Calculations on NaTiSe4 [P2_1/c] (+2% biaxial strain in the (010) plane) with r2SCAN+D3(BJ) yield a strain energy of 3.652 meV/atom and an average in-plane stress (σ_xx + σ_yy)/2 (tensile > 0) of 1.206 GPa. Calculations on Pb4SbBr5 [C2/m] with GLLB-SC yield a conduction-band effective mass of 0.24 m_e. Calculations on Pt2Co3Ni2Al7 [P2/m] (+1.5% shear strain between [010] and [100]) with vdW-DF2 yield a net spin moment of 0.17 Bohr magnetons per atom. Calculations on SnCdGe2As4 [P1] with DFT (LDA) (remark: doubtful: it includes the strain energy of another functional's geometry) yield an E_form of 0.06 eV/atom. Calculations on Be3Cd3SeTe5 [P3m1] (on the lattice of Be3Zn3SeTe5) with HSEsol yield a conduction-band effective mass of 0.24 m_e. With DFT-r2SCAN, we obtain for V6Ga2C [I4/mmm] (+0.75% biaxial strain in the (100) plane) (remark: doubtful: the cells may differ in a second way, such as a distortion that only some of them made, so their differences needn't come from the stated change) a strain component in the direction normal to (100) of -1.711 %. With SevenNet-0 (machine-learned potential), we obtain for Ba2Y2O5 [P4/mmm] (remark: without LO-TO splitting) a highest optical phonon frequency at Γ of 645 1/cm. With PBEsol+DMFT, we obtain for Cs2MnF5 [P4/mmm] (remark: not the ground state) a maximum long-time d-shell magnetic moment in the paramagnetic phase of 3.919 μB and a maximum instantaneous local moment of a d shell of 3.969 μB. Calculations on FePtPdCu [F-43m] with HSE12s yield a density of states N(E) averaged over approximately E_F ± 0.2 eV of 0.416 states/eV per atom, a near-E_F spin polarization of -50.14 % and a max. atomic spin moment m_s of 3.948 μB. Calculations on C6H10O3 [P3_2] (at 4 GPa) with r2SCAN+D3(BJ) yield a relative change in volume ΔV/V_0 of -16.24 %. Calculations on YTaN2 [P3m1] (P3m1 order with 12% unlike pairs) with SCAN+rVV10 (remark: doubtful: it includes the strain energy of another functional's geometry) yield an E_form of -1.43 eV/atom. With DFT (LDA), we obtain for Li2CdSTe [P3m1] a conduction-band effective mass of 0.15 m_e. With DFT-r2SCAN, we obtain for rutile SnO2 [P42/mnm] (+3% biaxial strain in the (100) plane) a theoretical energy band gap of 1.43 eV. Experiment gives unstrained SnO2 (tetragonal, P42/mnm) a band gap of 3.6 eV. With MACE-MPA-0 (machine-learned potential), we obtain for Hf4AuCdC2 [P-6m2] a V/N of 17.1 Å^3/atom. Calculations on BaCa3Zn2N2As2 [Pm] with DFT-PBEsol yield a V/N of 20.8 Å^3/atom. Calculations on Sr2Ca2Bi2Se [I4/mmm] (at 1 GPa) with PBEsol0 yield a theoretical energy band gap of 1.42 eV.